We ran r2SCAN on beta-MoB (space group Cmcm) and found that its stiffness coefficient c44 is 214 GPa, its stiffness coefficient c55 is 249 GPa and its stiffness coefficient c66 is 224 GPa.
We ran r2SCAN on tetragonal Al1 La1 Zn3 (space group #107) and found that its stiffness coefficient c11 is 147 GPa, its stiffness coefficient c12 is 25.9 GPa, its stiffness coefficient c13 is 55.7 GPa, its stiffness coefficient c33 is 114 GPa, its stiffness coefficient c44 is 53.0 GPa and its stiffness coefficient c66 is 40.5 GPa.